Simulation summary

When La4Pt3 (R-3c) is calculated with r2SCAN, the polarised reflectance contrast ΔR at 350 nm is 0 points.